DFT results

MACE-MPA-0 (machine-learned potential) gives O10 Sn3 Zr2 (Cmmm, orthorhombic) a formation enthalpy of -2.46 eV/atom.

DFT (PBEsol) gives T-La2CuO4 (I4/mmm, tetragonal) an electronic density of states near the Fermi level (within about 0.2 eV) of 0.161 states/eV per atom.

PET-OMat-S (machine-learned potential) predicts that D022 NbPd3 (under biaxial strain of +1.2% in the (100) plane) has a strain energy of 2.972 meV atom⁻¹ and an average in-plane stress (tensile positive) of 2.533 GPa.

DFT (r2SCAN) gives Ti3CrCN3 (Cm) (-2% uniaxial strain along [001]) an electronic density of states near the Fermi level (within about 0.2 eV) of 0.285 states/eV per atom, a spin polarisation near the Fermi level of -34.82 %, a largest single-site spin moment (m_max) of 2.043 μB, a strain energy of 5.780 meV atom⁻¹ and a uniaxial normal stress (compression negative) of -9.918 GPa.

hybrid DFT (HSE06) predicts that Ga3 N7 Sc4 (C2/m, monoclinic) has a theoretical smallest valence-to-conduction band gap at the same k-point of 2.026 eV.

DFT (PBE) predicts that SnSiO4 (Cmmm) (-1.5% biaxial strain in the (100) plane) has a strain energy of 7.235 meV atom⁻¹ and an average in-plane stress (tensile positive) of -7.753 GPa.

hybrid DFT (HSE06) predicts that Cr1 Mg1 O4 (I41/amd, tetragonal) has a theoretical VBM–CBM gap of 3.29 eV.

r2SCANh predicts that Cs2 Cu2 Se4 Ti1 (P42/mcm, tetragonal) (at 0.5 gigapascals) has a theoretical smallest valence-to-conduction band gap at the same k-point of 2.478 eV.